Computed values

With rev-vdW-DF2, we obtain for an ordered monolayer of the carboxylic acid C9H18O2 (R-COOH → RCOO* + ½ H2, R = octyl) on bare Cu(100) (remark: not checked against measurements; a small difference, which magnifies errors) a differential reaction energy per molecule from 3.94 to 4.51 molecules/nm² (negative = favorable) of -1.6 eV and a differential reaction energy per molecule from 4.51 to 5.26 molecules/nm² (negative = favorable) of -1.4 eV. With RPBE on rescaled rev-vdW-DF2 geometries, we obtain for subsurface interstitial H under the Ru(0001) surface (1.7 H atoms/nm², most stable site 2.15 to 4.3 Å deep) (remark: the same calculation in rev-vdW-DF2 missed its lab check on pure metals) a hydrogen absorption energy E_abs referenced to gas-phase 1/2 H2 (negative values are exothermic) of 0.49 eV and an energy relative to adsorbed H of 0.95 eV. Calculations on a freestanding (001)-oriented tetragonal HfO2 (P42/nmc) thin film with a thickness of 8 cation layers (indices based on a 3.6 × 3.6 × 5.2 Å unit cell, bare surfaces) with r2SCAN+rVV10 (remark: the same calculation in HSE06 missed its lab check; the k-mesh can miss a band edge) yield an ionization energy from the bulk VBM averaged over both surfaces of 8.35 eV. With r2SCAN+rVV10, we obtain for pseudomorphic W on Au(110) (remark: this method missed its lab check on wetting) a film growth energy per atom for ML 1 with unstrained bulk metal as the reference (negative sign = wetting) of 2.94 eV, a ΔE per atom for adding monolayer 2 from unstrained bulk metal of 0.04 eV, a ΔE per atom for adding monolayer 3 from unstrained bulk metal of 0.00 eV, a change in surface free energy from the first ML at 0 K, with the metal chemical potential set to the bulk metal of 3.97 J m-2, a mean adatom binding energy in the first ML, gas-phase atom reference (positive = bound) of 5.41 eV and an energy per film atom to move the first monolayer from on top of the substrate to just below its top layer of -1.13 eV. Calculations on W(CO)6 adsorbed on bare W(110) (1.13 nm² cell) with r2SCAN+rVV10 (remark: the adsorbed molecule has a nearly broken bond) yield an adsorption energy of the intact molecule, negative when bound of -5.54 eV. With rev-vdW-DF2 on r2SCAN+rVV10 geometries, we obtain for the reaction Si-O + HF → Si-F + H-O of one molecule with one Si-O bond in 7 at.% F-doped silica glass (SiOF) modeled as Si36F8O68 (one bond selected for low E_product, r = 1.63 Å, θ(Si–O–Si) = 123°, nearest neighbors of attacked Si: 4 O, of leaving O: 2 Si) (remark: not checked against measurements; the glass is a bond-switching model) an initial-state energy (molecule next to the bond) referenced to the free gas and the bare glass of -0.32 eV. With ωB97M-V//ωB97X-D3(BJ), we obtain for the gas-phase dissociative ionization e⁻ + Si(iPr)Cl2 → Si(iPr)Cl⁺ + Cl + 2 e⁻ (remark: not checked against measurements) a minimum energy thermochemically required for the reaction at 0 K of 11.48 eV. Calculations on solid Hf(C5H5)2(OMe)Cl (molecular crystal, space group Pbca, 8 formula units per primitive cell, hypothetical packing copied from the Ti analogue) with rev-vdW-DF2 yield a ρ of 2.303 g cm⁻³, a lattice constant along the shortest cell axis of 11.504 Å, a length of the second-longest crystallographic axis of 12.519 Å and a longest unit-cell edge of 15.028 Å. With PBEsol ΔSCF on r2SCAN geometries, we obtain for a Hf atom (bonded to 6 O at 2.06 to 2.33 Å and 1 N at 2.44 Å; 3.4 Å from the defect's centre; 3.4 Å into the amorphous HfO2 from the electrode's outer plane) at C on O's site (in the electrode's outer plane) in a stack of amorphous HfO2 between TiN(001) electrodes with 5.2 more O per nm² (remark: atoms' shifts narrowly missed their lab check; one small model of the interface; the stack has a lower, rebuilt form; includes a wider rearrangement of the stack; atoms move off their sites; the shift's zero is unsure by a few tenths of an eV; the frozen core made Hf's shifts 21% too large in test molecules) a Hf 4f XPS peak shift toward higher binding energy relative to the mean line of defect-free a-HfO2 at 3–5.5 Å from the metal of 0.49 eV, an initial-state contribution to the Hf 4f core-level shift relative to the average line 3 to 5.5 Å from the metal in defect-free amorphous HfO2 of 0.75 eV and a screening part of the Hf 4f XPS chemical shift, measured from the mean line position 3–5.5 Å away from the metal in amorphous HfO2 with the defect absent of -0.26 eV. Calculations on the reaction HCl* → Cl* + H* on Si-terminated C54-TiSi2(111) precovered with 10.3 Cl per nm² (simulation cell of 1.36 nm² in the surface plane) with r2SCAN+rVV10//rev-vdW-DF2 (remark: the same calculation in rev-vdW-DF2 missed its lab check on clean surfaces' barriers; the layer has a lower arrangement that the search missed; the surface itself rearranges; counts from the reactant's rearranged layer; may include a further rebuilding of the surface; the saddle is mainly another motion than the bond's breaking) yield a TS energy vs. gas-phase reactant of 0.46 eV and a difference in gas-referenced transition-state energy between the covered and clean surfaces (covered − clean) of 0.61 eV. Calculations on a Ga atom (bonded to 4 O; 3.70 Å from the defect) at interstitial H (charge -1; as a hydroxyl; nearest metals Ga at 2.4 Å, Zn at 2.5 Å, Zn at 2.5 Å, In at 2.6 Å and Ga at 2.8 Å) in amorphous phase of In-Ga-Zn-O with 1:2:1 cation stoichiometry with r2SCAN meta-GGA (remark: such values missed their lab check; a learned potential made the glass; metals trap two of the electrons, and in HSE06 such forms are almost never as stable as charge +1) yield a quadrupole interaction constant C_Q of the ⁷¹Ga nucleus of -16.1 MHz and an asymmetry η_Q of the quadrupole coupling tensor of 0.64. Calculations on an O atom (bonded to 2 In and 2 Ga; 3.92 Å from the defect) at an O vacancy (charge 0; the missing O was bonded to 1 In, 1 Ga and 1 Zn; nearest metals Zn at 1.5 Å, Ga at 1.6 Å, In at 2.5 Å, Ga at 3.1 Å and Ga at 3.1 Å) in amorphous In-Ga-Zn oxide (In:Ga:Zn = 1:3:2) with LAK on r2SCAN geometries (remark: such values missed their lab check; a learned potential made the glass; the sign means little, as η is near 1) yield a C_Q(¹⁷O) of 3.23 MHz. Calculations on a pair of neutral V and Tl atoms in vacuum (lowest unrestricted SCF solution located) with scalar-relativistic r2SCAN yield a number of spin-up minus spin-down electrons with the atoms 0.3 Å apart of 0.00, a number of spin-up minus spin-down electrons with the atoms 0.35 Å apart of 0.00, a number of spin-up minus spin-down electrons with the atoms 0.4 Å apart of 0.00, a number of spin-up minus spin-down electrons with the atoms 0.45 Å apart of 0.00, a number of spin-up minus spin-down electrons with the atoms 0.5 Å apart of 0.00 and a number of spin-up minus spin-down electrons with the atoms 0.6 Å apart of 2. Calculations on the (10-14) twin boundary in WC-type TaN with r2SCAN meta-GGA (remark: a lower structure may exist) yield a minimum N-N separation of 2.55 Å, a minimum N-Ta distance of 2.01 Å and a minimum Ta-Ta separation of 2.81 Å. Calculations on In2O3 in the Ia-3 structure with 2.08% substitution of O by F (9.5×10²⁰ cm⁻³) (periodic charge-neutral doping, pristine r2SCAN lattice constants, SOC not included) with TASK on r2SCAN geometries (remark: the same calculation in HSE06 missed its lab check) yield a calculated band gap change of the undoped host at the same electron concentration in a jellium background of -0.053 eV, an optical gap widening in a charged cell of the undoped host with as many extra electrons and a uniform positive background of 1.084 eV, an electron effective mass from the plasma frequency (undoped host in jellium, same n) of 0.395 m_0 and a bare plasma frequency ω_p of the dopant-free host with equally many electrons in jellium of 1.83 eV. Calculations on an ordered monolayer of the silanetriol C12H28O3Si (O-H* + R-Si(OH)3 → O-Si(OH)2R* + H2O, R = dodecyl) on silanol-terminated (101) alpha-cristobalite SiO2 with 4.9 Q³ Si-OH sites per nm² (packing density 4.9 molecules/nm², 2 per supercell) with r2SCAN+rVV10 on rev-vdW-DF2 geometries (remark: this kind of calculation missed its lab check; such changes were mostly too negative; the silanes aren't cross-linked) yield a vacuum level shift ΔE_vac on coating, excluding band bending of -0.06 eV. Calculations on dissociative electron ionisation of an isolated CBrI molecule into CBr⁺, atomic iodine and 2 outgoing electrons with ωB97M-V//ωB97X-D3(BJ) yield a minimum energy thermochemically required for the reaction at 0 K of 10.60 eV. With scalar-relativistic r2SCAN, we obtain for a pair of neutral Cu and Sr atoms in vacuum (lowest unrestricted SCF solution located) a spin-squared expectation value ⟨S²⟩ at 2 Å of 0.76, a spin-squared expectation value ⟨S²⟩ at 2.2 Å of 0.76 and a spin-squared expectation value ⟨S²⟩ at 2.4 Å of 0.76. Calculations on the gas-phase DEA channel GaCl3(CO) + e⁻ → GaCl2(CO)⁻ (as loosely bound fragments) + Cl with ωB97M-V//ωB97X-D3(BJ) (remark: not checked against measurements) yield a minimum energy thermochemically required for the reaction at 0 K of 1.17 eV. Calculations on an O atom (bonded to 1 In, 1 Ga and 2 Zn at 1.86 to 2.19 Å) in amorphous In-Ga-Zn oxide (In:Ga:Zn = 1:3:6) (defect-free, quenched sample 4) with r2SCAN with semicore states (remark: such values missed their lab check; a learned potential made the glass) yield a C_Q(¹⁷O) of 3.56 MHz. Calculations on amorphous InGaZnO4 of low density (4.75 g/cm³) with r2SCAN meta-GGA (remark: a learned potential made the glass; sensitive to soft modes) yield an ionic part of the static dielectric constant of 5.0. Calculations on the elementary step HCHO* → HCO* + H* on the Si-terminated (011) surface of IrSi (axes b < a < c) with r2SCAN+rVV10//rev-vdW-DF2 (remark: not checked against measurements) yield a Δ_rE for separately adsorbed species of 0.04 eV. With ωB97X-D3(BJ), we obtain for gaseous AlBr2 (name: aluminium dibromide) an Al–Br distance (center to ligand) of 2.255 Å and a θ_Br-Al-Br of 118 degrees. With DFT (PBEsol), we obtain for Ta_Si–V_Si defect complex in hexagonal TaSi2 (tantalum disilicide) (space group #180) (remark: not checked against measurements) a pairing energy (Si vacancy and Ta on Si's site, energy cost of separating the pair) of 1.38 eV.